Relaxed structures from a DFT study of an As vacancy near the interface of Al2O3 on As-terminated In0.5Ga0.5As(001)

They can include metastable forms and reference structures, such as a clean host or a free molecule. Learned potentials proposed many of the starting structures, and made any amorphous part.

A periodic cell (Al58As55Ga24H4In24O81, charge +1), relaxed in r2SCAN:
246
Lattice="11.849 0 0 0 11.7451 0 -0.5169 -0.4714 31.2563" pbc="T T T"
As 0.901 0.724 0.217
As 4.13 4.713 0.224
As 7.947 2.067 0.263
As 8.097 7.739 0.256
As 10.625 4.829 0.414
H 5.237 5.734 0.429
As 0.649 6.496 0.521
As 3.441 9.342 0.641
As 9.58 9.695 0.649
In 11.781 2.745 1.564
In 5.765 8.718 1.562
Ga 2.617 11.459 1.605
In 5.702 2.931 1.7
Ga 8.505 -0.004 1.762
Ga 2.601 5.71 1.918
Ga 8.975 5.933 1.863
In 11.663 8.606 1.903
As 4.073 1.301 3.011
As 10.063 1.383 3.118
As 7.36 4.414 3.126
As 4.157 7.191 3.19
As 7.224 10.168 3.215
As 1.39 4.105 3.3
As 1.367 10.132 3.312
As 10.097 7.277 3.52
Ga 8.664 2.824 4.58
In 5.622 11.663 4.635
Ga 2.819 2.719 4.677
In 5.679 5.717 4.7
Ga 2.778 8.637 4.677
In 11.558 11.616 4.675
In 11.681 5.631 4.768
Ga 8.614 8.742 4.77
As 1.393 1.293 6.128
As 7.29 1.356 6.076
As 4.09 10.159 6.139
As 4.126 4.206 6.17
As 9.988 4.226 6.164
As 1.407 7.182 6.152
As 7.242 7.231 6.173
As 10.001 10.173 6.198
Ga 8.632 -0.099 7.59
In 5.737 2.778 7.634
In 11.649 2.776 7.591
Ga 2.735 5.705 7.589
Ga 8.621 5.74 7.597
In 5.681 8.726 7.646
In 11.627 8.651 7.604
Ga 2.728 11.589 7.62
As 10.039 1.307 9.043
As 4.055 7.21 9.033
As 4.108 1.316 9.084
As 1.361 4.275 9.074
As 7.292 4.282 9.103
As 9.988 7.206 9.066
As 1.361 10.13 9.087
As 7.285 10.209 9.104
In 11.621 -0.142 10.546
Ga 2.755 2.813 10.514
Ga 8.7 2.768 10.485
In 11.541 5.699 10.528
In 5.609 5.756 10.505
Ga 2.709 8.638 10.531
Ga 8.64 8.702 10.534
In 5.711 -0.08 10.619
As 1.354 1.393 11.967
As 7.314 1.471 12.049
As 4.109 4.243 12.036
As 9.991 4.181 12.026
As 1.289 7.162 11.972
As 7.233 7.201 11.952
As 4.132 10.081 11.969
As 10.009 10.17 12.033
Ga 2.834 -0.059 13.297
Ga 8.284 5.433 13.347
Ga 8.672 -0.019 13.448
Ga 2.621 5.655 13.395
In -0.179 2.836 13.546
In 11.516 8.572 13.472
In 5.743 8.679 13.513
In 6.151 3.359 13.563
As 4.3 1.47 14.628
As 1.373 10.242 14.697
As 9.729 6.949 14.78
As 3.923 7.19 14.794
As 7.378 10.266 14.884
As 10.157 1.325 15.112
As 1.383 4.254 15.094
In 5.528 -0.165 16.244
Ga 8.748 8.705 16.219
Ga 2.794 8.917 16.192
Ga 2.828 2.52 16.298
In 11.471 5.783 16.34
In -0.056 11.456 16.557
In 5.083 5.947 16.722
Ga 9.121 2.562 16.932
As 0.691 7.958 17.409
As 6.521 8.007 17.495
As 4.594 3.59 17.645
As 2.153 0.569 17.687
H 8.233 0.176 17.823
As 7.241 1.335 17.847
As 10.581 9.432 17.831
As 4.601 9.658 17.801
As 10.061 4.527 18.26
H 0.985 7.604 18.854
Al 3.07 3.955 19.399
O 9.666 -0.22 19.732
O 1.464 4.67 19.739
O 6.9 5.904 19.803
O 0.042 1.971 19.925
Al -0.092 3.753 19.882
Al 6.936 7.858 19.887
Al 1.616 1.044 19.991
Al 8.644 5.706 19.986
O 6.983 9.636 20.158
O 4.596 0.331 20.34
Al 7.487 1.751 20.287
O 2.82 2.449 20.436
O 8.806 7.483 20.377
Al 10.458 1.067 20.508
O 9.171 2.347 20.53
O 3.863 5.163 20.535
Al 8.398 10.674 20.496
O 6.077 2.78 20.736
Al 5.712 10.832 20.7
Al 4.489 1.927 20.826
Al 5.504 5.762 20.869
O 7.207 0.157 21.022
Al 2.176 5.841 21.028
O 5.487 7.531 21.077
O 1.175 -0.114 21.22
O 2.678 7.519 21.396
O 11.194 3.87 21.598
O 8.767 4.966 21.61
O 0.422 6.397 21.579
Al 9.888 8.24 21.644
O -0.263 8.9 21.811
O 9.177 9.868 21.863
Al 9.369 3.334 22.029
Al 4.176 8.325 22.019
O 4.791 10.033 22.046
O 10.553 0.773 22.283
Al 0.694 10.42 22.336
O 6.259 5.142 22.396
Al 1.123 7.868 22.365
O 4.367 2.685 22.51
Al 6.173 3.345 22.476
O 2.023 4.796 22.512
O 7.805 2.564 22.629
Al 0.213 5.017 22.637
Al 2.749 3.293 22.945
Al 7.941 5.91 22.931
O 9.318 7.168 22.977
O 1.98 9.414 23.005
Al 9.764 10.838 23.22
Al 11.441 1.872 23.361
O 1.273 2.461 23.373
Al 4.821 10.985 23.605
O 5.912 0.772 23.724
O 10.122 3.026 23.688
O 4.133 7.72 23.72
O 11.448 10.726 23.796
O 8.508 0.032 24.003
Al 7.504 1.484 24.007
O 1.259 7.322 24.07
O 3.566 0.523 24.15
O 7.119 7.089 24.21
O 6.119 3.167 24.31
O -0.375 5.187 24.324
O 8.323 4.863 24.394
O 6.172 10.042 24.394
Al 4.67 1.936 24.483
O 9.093 9.451 24.518
Al 8.842 7.728 24.615
Al 2.609 8.583 24.56
O 3.27 3.319 24.698
Al 5.429 7.197 24.792
Al 9.979 4.322 24.924
O 3.799 9.97 24.858
O -0.027 1.382 25.03
Al 7.76 10.465 24.981
Al 6.701 4.618 25.136
Al 1.513 2.363 25.286
O 5.151 5.496 25.293
Al 0.832 6.132 25.318
Al -0.122 -0.316 25.396
Al 3.047 -0.307 25.697
O 7.918 1.664 25.804
Al 3.644 4.643 25.874
O 2.478 5.89 25.945
O 9.603 6.959 25.942
O 1.378 10.727 25.924
Al 5.362 9.854 26.012
O 2.485 1.287 26.321
O 4.975 1.957 26.289
O 0.974 3.655 26.294
O 5.364 8.096 26.325
O 2.26 8.426 26.317
O 10.324 0.017 26.479
O 9.874 3.459 26.459
Al 9.554 1.661 26.604
O 7.156 10.257 26.613
Al 6.59 2.308 26.797
O 6.836 4.073 26.776
O 0.31 6.723 26.904
O 4.445 11.103 26.898
Al 10.591 7.548 27.255
O 11.165 9.246 27.261
Al 1.159 9.543 27.34
O 3.542 3.852 27.488
Al 2.155 6.971 27.49
Al 3.523 2.031 27.577
Al 1.114 3.649 28.025
Al 10.651 10.817 28
Al 5.226 7.611 28.058
O 3.856 6.511 28.243
Al 9.711 3.696 28.321
Al 7.729 10.001 28.278
O 9.407 1.916 28.374
Al 6.775 4.837 28.37
O 6.61 6.574 28.428
O 8.451 8.443 28.353
O 0.496 11.123 28.364
O 6.931 2.005 28.457
O 1.882 2.127 28.652
O 11.366 4.092 28.723
O 1.693 5.3 28.716
O 1.792 8.438 28.66
O 9.081 11.1 28.743
Al 4.777 11.204 28.669
O 8.484 4.904 28.77
O 10.362 6.745 28.843
O 4.718 9.146 28.797
O 4.486 1.325 28.924
Al 3.64 4.89 29.012
O 6.575 11.147 29.03
Al 8.462 6.847 29.11
Al 8.03 0.788 29.236
O 5.451 4.088 29.247
O 2.996 11.032 29.197
Al 1.568 0.447 29.366
Al -0.076 5.726 29.38
Al 3.071 9.268 29.595
Al 5.698 2.344 29.731
H 9.503 9.429 30.482

A periodic cell (Al58As55Ga24H4In24O81, charge +2, net moment 1 μB), relaxed in r2SCAN:
246
Lattice="11.849 0 0 0 11.7451 0 -0.5169 -0.4714 31.2563" pbc="T T T"
As 0.903 0.718 0.22
As 4.135 4.713 0.227
As 7.962 2.07 0.271
As 8.107 7.741 0.258
As 10.631 4.832 0.411
H 5.244 5.733 0.438
As 0.657 6.493 0.508
As 3.451 9.341 0.646
As 9.589 9.698 0.642
In 11.789 2.747 1.546
In 5.784 8.719 1.536
Ga 2.63 11.461 1.592
Ga 8.513 0 1.742
In 5.708 2.929 1.674
Ga 2.607 5.712 1.905
Ga 8.989 5.941 1.856
In 11.679 8.606 1.872
As 4.084 1.3 2.997
As 10.073 1.384 3.102
As 7.368 4.415 3.096
As 4.17 7.194 3.171
As 7.235 10.17 3.198
As 1.398 4.104 3.286
As 1.378 10.127 3.293
As 10.118 7.29 3.508
Ga 8.669 2.834 4.537
Ga 2.828 2.715 4.649
Ga 2.791 8.636 4.647
In 11.571 11.614 4.64
In 5.632 11.658 4.608
In 11.702 5.639 4.742
In 5.696 5.713 4.662
Ga 8.632 8.758 4.74
As 7.3 1.365 6.04
As 1.405 1.282 6.105
As 4.145 4.202 6.134
As 9.996 4.231 6.124
As 1.434 7.182 6.136
As 7.26 7.233 6.132
As 4.099 10.155 6.119
As 10.018 10.184 6.18
Ga 8.648 -0.069 7.541
In 11.637 2.76 7.531
Ga 2.775 5.702 7.547
Ga 8.657 5.766 7.538
In 5.729 2.756 7.589
In 5.683 8.7 7.597
In 11.651 8.66 7.564
Ga 2.733 11.575 7.592
As 10.04 1.321 9.035
As 1.373 4.255 8.992
As 7.301 4.292 9.022
As 4.092 7.182 9.032
As 10.016 7.212 9.036
As 7.3 10.207 9.021
As 4.115 1.3 9.068
As 1.379 10.119 9.075
Ga 2.707 2.786 10.445
Ga 8.687 2.836 10.411
In 11.619 5.706 10.446
In 11.626 -0.145 10.514
In 5.687 5.731 10.476
Ga 2.733 8.614 10.502
Ga 8.681 8.762 10.451
In 5.722 -0.145 10.553
As 7.244 7.292 11.897
As 1.354 1.378 11.957
As 7.408 1.397 11.975
As 10.082 4.156 11.969
As 4.032 4.297 11.95
As 1.315 7.154 11.96
As 4.147 10.044 11.956
As 10.034 10.158 12.01
Ga 8.912 5.973 12.999
In 5.449 2.536 13.175
Ga 2.721 -0.2 13.261
Ga 2.585 5.657 13.45
Ga 8.759 -0.043 13.489
In 11.586 8.61 13.455
In -0.191 2.749 13.595
In 5.739 8.687 13.569
As 4.053 1.175 14.823
As 3.948 7.147 14.82
As 1.339 10.216 14.759
As 9.888 7.068 14.878
As 7.366 10.293 14.89
As 10.093 1.32 15.132
As 1.329 4.25 15.109
Ga 2.802 8.886 16.211
Ga 8.73 8.779 16.265
In 5.615 -0.191 16.433
Ga 2.705 2.549 16.381
In 11.489 5.747 16.508
Ga 8.725 2.939 16.563
In -0.133 11.485 16.582
In 5.077 5.933 16.803
As 0.715 7.963 17.452
As 6.529 7.993 17.526
As 4.561 3.555 17.64
As 2.09 0.559 17.713
H 8.39 0.318 17.777
As 4.582 9.592 17.84
As 7.288 1.36 17.851
As 10.582 9.434 17.877
As 10.016 4.508 18.311
H 1.03 7.681 18.907
Al 3.068 3.951 19.428
O 9.669 -0.223 19.741
O 1.464 4.668 19.752
O 6.904 5.921 19.827
Al -0.109 3.766 19.904
Al 6.941 7.869 19.93
Al 1.599 1.051 20.027
O 0.038 1.981 19.951
Al 8.658 5.732 20.005
O 6.978 9.653 20.167
O 4.601 0.325 20.33
Al 7.482 1.767 20.304
O 2.822 2.437 20.437
O 8.796 7.511 20.405
Al 10.446 1.078 20.514
O 9.166 2.357 20.541
O 3.868 5.168 20.536
Al 8.398 10.685 20.515
O 6.06 2.785 20.741
Al 5.721 10.846 20.737
Al 4.484 1.914 20.846
Al 5.506 5.773 20.891
O 7.21 0.171 21.041
Al 2.174 5.844 21.042
O 5.484 7.543 21.096
O 1.183 -0.116 21.246
O 2.677 7.521 21.406
O 11.192 3.869 21.627
O 8.766 4.979 21.626
O 0.424 6.397 21.593
Al 9.885 8.253 21.673
O -0.263 8.903 21.828
O 9.174 9.88 21.88
Al 9.362 3.344 22.043
Al 4.168 8.335 22.038
O 4.789 10.043 22.065
O 10.549 0.777 22.29
O 6.253 5.146 22.413
Al 1.121 7.866 22.383
Al 0.695 10.419 22.358
O 4.359 2.683 22.522
Al 6.162 3.35 22.485
O 2.027 4.797 22.523
O 7.793 2.569 22.628
Al 0.215 5.021 22.655
Al 7.942 5.917 22.949
Al 2.748 3.297 22.972
O 9.322 7.174 22.997
O 1.983 9.41 23.02
Al 9.765 10.854 23.233
Al 11.434 1.881 23.37
O 1.27 2.464 23.389
Al 4.818 10.988 23.626
O 5.908 0.774 23.731
O 10.106 3.024 23.704
O 4.131 7.722 23.735
O 11.447 10.732 23.809
O 8.504 0.04 24.013
Al 7.5 1.492 24.014
O 1.256 7.319 24.088
O 3.563 0.524 24.166
O 7.119 7.098 24.22
O 6.117 3.166 24.321
O -0.375 5.185 24.341
O 8.319 4.867 24.408
O 6.172 10.047 24.409
Al 4.669 1.935 24.497
O 9.093 9.46 24.534
Al 8.841 7.737 24.631
Al 2.609 8.581 24.576
O 3.273 3.321 24.715
Al 5.43 7.202 24.804
Al 9.974 4.325 24.936
O 3.798 9.97 24.875
O -0.037 1.388 25.043
Al 7.76 10.474 24.994
Al 6.699 4.619 25.147
Al 1.506 2.363 25.302
O 5.152 5.5 25.304
Al 0.83 6.127 25.338
Al -0.123 -0.311 25.408
Al 3.044 -0.306 25.712
O 7.919 1.668 25.813
Al 3.647 4.647 25.886
O 1.375 10.729 25.937
O 2.48 5.894 25.96
O 9.602 6.962 25.956
Al 5.363 9.857 26.027
O 2.481 1.288 26.335
O 4.976 1.954 26.302
O 0.977 3.66 26.307
O 5.367 8.099 26.338
O 2.257 8.428 26.331
O 10.322 0.017 26.49
O 9.874 3.462 26.47
Al 9.557 1.664 26.608
O 7.154 10.266 26.626
Al 6.591 2.309 26.805
O 6.833 4.074 26.786
O 0.31 6.717 26.93
O 4.443 11.105 26.912
Al 10.591 7.553 27.264
O 11.165 9.247 27.272
Al 1.157 9.544 27.351
O 3.548 3.852 27.499
Al 2.162 6.975 27.502
Al 3.525 2.031 27.585
Al 1.117 3.648 28.038
Al 10.651 10.818 28.008
Al 5.232 7.613 28.069
Al 9.713 3.698 28.327
O 3.861 6.515 28.257
Al 7.727 10.006 28.289
O 9.409 1.917 28.382
Al 6.777 4.836 28.38
O 6.614 6.573 28.44
O 8.445 8.447 28.365
O 0.496 11.124 28.376
O 6.934 2.008 28.467
O 1.884 2.128 28.665
O 11.368 4.098 28.73
O 1.701 5.297 28.727
O 1.792 8.438 28.674
Al 4.78 11.207 28.681
O 8.486 4.904 28.78
O 4.724 9.148 28.809
O 9.083 11.101 28.757
O 4.486 1.327 28.937
O 10.357 6.752 28.852
Al 3.643 4.892 29.016
O 6.577 11.155 29.046
Al 8.461 6.847 29.106
Al 8.035 0.791 29.237
O 2.999 11.033 29.211
O 5.454 4.09 29.261
Al 1.571 0.447 29.369
Al -0.068 5.738 29.359
Al 3.075 9.268 29.599
Al 5.7 2.346 29.733
H 9.498 9.431 30.472

A periodic cell (Al58As55Ga24H4In24O81, charge -1), relaxed in r2SCAN:
246
Lattice="11.849 0 0 0 11.7451 0 -0.5169 -0.4714 31.2563" pbc="T T T"
As 0.901 0.722 0.204
As 7.93 2.065 0.227
As 4.122 4.702 0.204
As 8.096 7.743 0.241
As 10.623 4.821 0.4
H 5.227 5.726 0.409
As 0.648 6.488 0.498
As 3.431 9.337 0.632
As 9.58 9.699 0.632
In 11.778 2.738 1.558
In 5.758 8.715 1.557
Ga 2.615 11.458 1.599
Ga 8.499 0.001 1.74
In 5.696 2.93 1.68
Ga 2.6 5.7 1.903
Ga 8.977 5.933 1.85
In 11.665 8.599 1.886
As 4.073 1.295 3.011
As 10.057 1.377 3.11
As 7.356 4.415 3.109
As 4.155 7.18 3.184
As 7.225 10.169 3.203
As 1.388 4.101 3.295
As 1.362 10.128 3.306
As 10.1 7.278 3.513
Ga 8.655 2.825 4.572
In 5.624 11.655 4.642
Ga 2.812 2.712 4.684
In 5.686 5.716 4.704
Ga 2.779 8.633 4.676
In 11.556 11.613 4.681
In 11.686 5.63 4.776
Ga 8.617 8.746 4.773
As 1.383 1.289 6.143
As 7.291 1.357 6.075
As 4.094 10.143 6.145
As 4.138 4.191 6.164
As 9.979 4.221 6.154
As 1.42 7.178 6.159
As 7.24 7.242 6.18
As 10 10.176 6.21
Ga 8.63 -0.088 7.614
In 11.609 2.76 7.614
Ga 2.761 5.695 7.596
Ga 8.626 5.742 7.6
In 11.637 8.651 7.618
Ga 2.732 11.575 7.636
In 5.725 2.752 7.655
In 5.678 8.721 7.688
As 1.37 4.25 9.044
As 4.113 1.283 9.111
As 10.003 1.317 9.103
As 7.287 4.279 9.097
As 4.09 7.162 9.073
As 9.996 7.197 9.067
As 1.372 10.119 9.101
As 7.265 10.247 9.125
Ga 2.731 2.78 10.521
In 11.61 5.705 10.513
Ga 2.732 8.612 10.549
Ga 8.655 8.739 10.51
In 11.619 -0.152 10.574
Ga 8.619 2.784 10.558
In 5.619 5.668 10.586
In 5.735 -0.036 10.733
As 7.231 7.243 11.943
As 1.364 1.358 11.994
As 10.099 4.128 12.017
As 1.302 7.176 12
As 4.161 10.03 11.988
As 10.004 10.154 12.032
As 4.053 4.176 12.06
As 7.257 1.565 12.215
Ga 8.918 5.934 13.067
Ga 2.789 -0.174 13.318
Ga 2.614 5.637 13.442
Ga 8.732 0.006 13.49
In 11.598 8.658 13.517
In 5.706 8.628 13.637
In -0.182 2.693 13.68
In 5.742 3.195 13.924
As 4.176 1.203 14.778
As 1.411 10.214 14.808
As 3.98 7.032 14.905
As 9.937 7.059 14.9
As 7.39 10.249 14.877
As 10.017 1.326 15.15
As 1.393 4.192 15.158
In 5.602 5.317 16.188
Ga 8.499 3.382 16.268
Ga 8.686 8.707 16.3
Ga 2.831 8.791 16.257
In 5.642 -0.237 16.434
Ga 2.778 2.372 16.426
In 11.52 5.694 16.531
In -0.175 11.484 16.558
As 6.575 7.748 17.426
As 0.716 7.939 17.463
H 8.504 0.463 17.597
As 7.337 1.429 17.673
As 2.059 0.463 17.791
As 4.548 3.383 17.781
As 4.689 9.447 17.807
As 10.578 9.409 17.855
As 10.029 4.549 18.375
H 1.028 7.656 18.919
Al 3.043 3.975 19.439
O 9.665 -0.207 19.741
O 1.463 4.703 19.778
O 0.028 2.029 19.924
Al -0.125 3.828 19.913
O 6.958 5.898 19.86
Al 6.95 7.834 19.861
Al 8.725 5.757 20.022
Al 1.57 1.074 20.064
Al 7.476 1.755 20.089
O 6.967 9.623 20.106
O 4.553 0.356 20.294
Al 10.409 1.16 20.408
Al 8.366 10.675 20.439
O 9.115 2.39 20.507
O 8.782 7.542 20.454
O 2.757 2.506 20.646
O 3.873 5.174 20.558
Al 5.675 10.84 20.602
Al 4.528 1.986 20.693
O 6.14 2.798 20.698
O 7.174 0.177 20.909
Al 5.532 5.744 20.869
Al 2.185 5.859 21.053
O 5.494 7.516 21.073
O 1.104 -0.082 21.279
O 2.66 7.545 21.401
O 8.807 4.973 21.646
O 0.425 6.381 21.614
O 11.231 3.793 21.686
Al 9.823 8.298 21.736
O -0.302 8.893 21.838
O 9.137 9.954 21.89
Al 4.188 8.323 21.988
O 4.78 10.042 21.994
Al 9.34 3.319 22.052
O 10.49 0.918 22.226
Al 0.66 10.407 22.342
O 6.268 5.114 22.407
Al 1.094 7.865 22.373
O 4.449 2.647 22.474
Al 6.208 3.306 22.456
O 2.058 4.792 22.522
O 7.822 2.535 22.68
Al 2.767 3.211 22.722
Al 0.25 4.996 22.663
Al 7.932 5.89 22.925
O 9.258 7.184 23.034
O 1.938 9.422 23.019
Al 9.792 11.153 23.003
Al 11.446 2.003 23.295
O 1.297 2.456 23.303
Al 4.829 10.979 23.562
O 10.095 3.064 23.739
O 4.115 7.728 23.701
O 11.366 10.788 23.729
O 5.92 0.741 23.752
O 8.508 -0.017 24.019
Al 7.503 1.455 24.032
O 3.558 0.515 24.104
O 1.252 7.327 24.082
O 6.115 3.16 24.318
O -0.355 5.188 24.336
O 7.068 6.989 24.29
Al 4.66 1.941 24.427
O 8.309 4.855 24.389
O 6.161 9.993 24.354
Al 2.598 8.588 24.539
O 3.254 3.286 24.616
Al 8.795 7.608 24.718
Al 5.373 7.179 24.799
O 9.048 9.287 24.789
O 3.788 9.973 24.827
O -0.018 1.417 24.951
Al 9.961 4.391 24.956
Al 7.765 10.376 24.958
Al 6.668 4.656 25.091
Al 1.551 2.378 25.197
Al -0.146 -0.27 25.323
O 5.088 5.478 25.279
Al 0.838 6.126 25.319
Al 3.02 -0.307 25.646
O 7.926 1.667 25.806
Al 3.595 4.598 25.809
O 2.481 5.895 25.944
O 1.333 10.725 25.869
O 9.63 6.74 25.969
Al 5.337 9.861 25.976
O 2.463 1.28 26.278
O 4.956 1.946 26.259
O 1.007 3.65 26.253
O 5.322 8.101 26.321
O 2.257 8.439 26.303
O 10.352 0.059 26.463
O 9.872 3.479 26.475
Al 9.557 1.686 26.59
O 7.081 10.298 26.593
Al 6.571 2.335 26.741
O 6.817 4.102 26.743
O 0.325 6.713 26.919
O 4.393 11.088 26.881
Al 10.586 7.509 27.237
O 11.145 9.215 27.242
Al 1.136 9.542 27.303
Al 3.516 2.012 27.525
O 3.527 3.836 27.453
Al 2.166 6.985 27.47
Al 10.639 10.805 27.945
Al 1.111 3.631 27.985
Al 5.208 7.618 28.05
Al 7.703 10.003 28.226
Al 9.699 3.704 28.316
Al 6.757 4.842 28.34
O 3.841 6.517 28.25
O 8.428 8.436 28.304
O 0.484 11.098 28.345
O 9.394 1.922 28.372
O 6.913 2.012 28.408
O 6.591 6.579 28.421
O 1.864 2.106 28.62
O 1.782 8.443 28.641
Al 4.761 11.199 28.643
O 11.365 4.088 28.7
O 1.697 5.268 28.708
O 9.064 11.095 28.687
O 8.463 4.908 28.767
O 10.354 6.74 28.842
O 4.706 9.148 28.801
O 4.469 1.321 28.894
Al 3.622 4.876 28.971
O 6.562 11.148 29.016
Al 8.447 6.848 29.085
Al 8.012 0.789 29.184
O 5.433 4.088 29.22
O 2.986 11.033 29.202
Al 1.553 0.436 29.336
Al -0.066 5.72 29.345
Al 3.054 9.27 29.583
Al 5.686 2.341 29.682
H 9.493 9.437 30.462

A periodic cell (Al58As55Ga24H4In24O81, net moment 1 μB), relaxed in r2SCAN:
246
Lattice="11.849 0 0 0 11.7451 0 -0.5169 -0.4714 31.2563" pbc="T T T"
As 0.902 0.684 0.209
As 4.131 4.677 0.216
As 8.106 7.719 0.243
As 7.964 2.049 0.251
As 10.613 4.769 0.4
H 5.239 5.691 0.453
As 0.636 6.442 0.517
As 3.433 9.291 0.626
As 9.591 9.67 0.64
In 5.762 8.681 1.548
In 11.775 2.694 1.562
Ga 2.616 11.407 1.597
In 5.708 2.875 1.679
Ga 8.506 11.708 1.743
Ga 8.977 5.884 1.847
Ga 2.598 5.658 1.908
In 11.664 8.554 1.893
As 4.082 1.239 3
As 10.065 1.326 3.113
As 7.365 4.356 3.11
As 4.159 7.138 3.177
As 7.233 10.12 3.199
As 1.393 4.05 3.293
As 1.37 10.073 3.306
As 10.104 7.222 3.511
Ga 8.669 2.763 4.575
In 5.627 11.597 4.633
Ga 2.824 2.654 4.663
In 5.683 5.651 4.677
Ga 2.781 8.575 4.673
In 11.558 11.553 4.668
In 11.691 5.575 4.77
Ga 8.617 8.683 4.759
As 1.4 1.222 6.115
As 7.3 1.286 6.072
As 4.144 4.131 6.148
As 7.255 7.152 6.148
As 4.104 10.08 6.139
As 10.008 4.147 6.156
As 1.431 7.112 6.162
As 10.009 10.105 6.192
In 5.738 2.698 7.628
In 11.668 2.699 7.601
Ga 2.773 5.622 7.591
Ga 8.639 5.663 7.574
In 5.684 8.614 7.638
In 11.636 8.583 7.603
Ga 2.729 11.511 7.611
Ga 8.638 11.568 7.594
As 10.041 1.24 9.046
As 10.008 7.106 9.045
As 4.11 1.233 9.072
As 1.413 4.185 9.073
As 7.289 4.221 9.079
As 4.106 7.085 9.071
As 1.383 10.044 9.086
As 7.304 10.079 9.077
Ga 2.793 2.729 10.55
Ga 8.679 2.723 10.464
In 11.601 5.632 10.502
Ga 2.731 8.528 10.529
Ga 8.653 8.569 10.532
In 11.631 11.525 10.538
In 5.671 5.648 10.594
In 5.693 11.514 10.555
As 7.326 1.291 11.933
As 1.373 1.308 11.964
As 10.055 4.102 11.971
As 1.335 7.064 11.991
As 4.138 9.963 11.969
As 10.057 10.005 11.974
As 4.156 4.146 12.132
As 7.285 7.089 12.055
Ga 8.747 -0.164 13.34
Ga 2.756 11.51 13.281
Ga 8.682 5.535 13.416
In -0.205 2.709 13.545
Ga 2.617 5.566 13.494
In 11.61 8.527 13.498
In 5.843 2.689 13.618
In 5.739 8.596 13.576
As 4.091 1.145 14.788
As 1.307 10.235 14.759
As 9.959 1.289 14.945
As 9.915 7.01 14.89
As 3.873 7.175 14.868
As 7.359 10.247 14.853
As 1.278 4.208 15.134
Ga 7.971 2.874 15.392
Ga 8.737 8.731 16.22
Ga 2.699 2.488 16.328
Ga 2.751 8.953 16.286
In 5.667 -0.17 16.435
In -0.238 -0.203 16.535
In 11.454 5.745 16.607
In 5.057 5.943 16.799
H 8.531 0.699 17.517
As 0.682 8.012 17.496
As 6.53 7.991 17.543
As 7.326 1.618 17.592
As 4.515 3.558 17.626
As 2.01 0.551 17.702
As 10.528 9.471 17.846
As 4.619 9.627 17.873
As 9.98 4.556 18.389
H 0.983 7.783 18.964
Al 3.062 4.014 19.415
O 9.656 -0.103 19.711
O 1.482 4.755 19.771
O 0.032 2.104 19.905
Al -0.125 3.906 19.909
O 6.97 5.974 19.871
Al 6.967 7.904 19.944
Al 1.568 1.133 20.001
Al 8.749 5.824 20.037
Al 7.453 1.875 20.066
O 6.982 9.69 20.163
O 4.53 0.387 20.31
Al 10.403 1.258 20.395
O 2.803 2.513 20.447
Al 8.376 10.765 20.433
O 9.093 2.475 20.51
O 3.891 5.222 20.528
O 8.79 7.614 20.478
Al 5.67 10.889 20.608
O 6.07 2.843 20.708
O 7.162 0.274 20.82
Al 4.48 1.984 20.803
Al 5.541 5.801 20.88
Al 2.2 5.908 21.04
O 5.501 7.572 21.107
O 1.122 -0.025 21.23
O 2.676 7.593 21.394
O 0.436 6.436 21.602
O 11.251 3.843 21.704
O 8.808 5.043 21.668
Al 9.836 8.375 21.755
O -0.283 8.954 21.823
O 9.166 10.048 21.876
Al 4.187 8.381 22.011
O 4.791 10.096 22.012
Al 9.332 3.389 22.071
O 10.503 1.024 22.218
Al 0.689 10.472 22.314
O 6.261 5.166 22.413
Al 1.109 7.923 22.362
O 4.385 2.723 22.501
Al 6.187 3.364 22.471
O 2.076 4.886 22.542
O 7.807 2.6 22.679
Al 0.252 5.072 22.672
Al 2.792 3.371 22.944
Al 7.928 5.96 22.947
O 9.282 7.245 23.043
O 1.964 9.479 23.001
Al 9.819 11.251 22.985
Al 11.453 2.113 23.3
O 1.315 2.555 23.369
Al 4.837 11.03 23.578
O 5.921 0.808 23.722
O 4.121 7.773 23.715
O 11.388 10.859 23.696
O 10.085 3.153 23.757
O 8.521 0.043 24.006
Al 7.508 1.511 24.033
O 3.571 0.568 24.137
O 1.258 7.395 24.076
O 6.098 3.208 24.324
O 7.082 7.087 24.266
O 8.29 4.921 24.413
O -0.336 5.247 24.35
O 6.18 10.071 24.369
Al 4.676 1.973 24.481
Al 2.606 8.646 24.544
O 3.289 3.356 24.706
Al 8.814 7.668 24.725
Al 5.394 7.237 24.806
O 9.078 9.344 24.806
O 3.802 10.02 24.835
O -0.038 1.466 24.949
Al 9.958 4.488 24.992
Al 7.793 10.434 24.966
Al 6.671 4.674 25.129
Al -0.145 -0.231 25.311
Al 1.518 2.404 25.268
O 5.116 5.539 25.313
Al 0.843 6.208 25.325
Al 3.029 -0.272 25.669
O 7.93 1.709 25.808
Al 3.628 4.673 25.886
O 1.336 10.762 25.855
O 2.477 5.935 25.956
O 9.653 6.761 25.957
Al 5.361 9.912 25.991
O 2.471 1.313 26.31
O 4.977 1.967 26.293
O 0.995 3.672 26.311
O 5.343 8.152 26.33
O 2.267 8.478 26.305
O 10.358 0.095 26.459
O 9.871 3.533 26.489
Al 9.573 1.733 26.587
O 7.108 10.343 26.601
Al 6.59 2.349 26.786
O 6.814 4.116 26.772
O 0.329 6.766 26.928
O 4.403 11.122 26.9
O 11.152 9.254 27.244
Al 10.581 7.55 27.252
Al 1.141 9.578 27.304
O 3.546 3.87 27.496
Al 2.167 7.023 27.488
Al 3.526 2.043 27.566
Al 10.657 10.847 27.944
Al 1.119 3.66 28.036
Al 5.219 7.65 28.055
Al 7.731 10.023 28.229
Al 9.711 3.73 28.338
O 3.853 6.544 28.252
O 8.459 8.451 28.283
O 0.507 11.137 28.334
O 9.411 1.946 28.37
O 6.934 2.034 28.448
Al 6.768 4.871 28.365
O 6.602 6.609 28.422
O 1.789 8.481 28.644
O 1.884 2.134 28.659
O -0.476 4.117 28.732
O 1.704 5.311 28.73
O 9.088 11.115 28.699
Al 4.78 11.22 28.664
O 8.475 4.938 28.776
O 4.717 9.176 28.811
O 4.491 1.345 28.919
O 10.366 6.768 28.853
Al 3.635 4.913 29.011
O 6.584 11.162 29.024
Al 8.46 6.871 29.092
Al 8.036 0.802 29.203
O 3.005 11.059 29.227
O 5.455 4.117 29.254
Al 1.568 0.454 29.358
Al -0.058 5.753 29.364
Al 3.065 9.293 29.593
Al 5.701 2.366 29.719
H 9.508 9.411 30.471
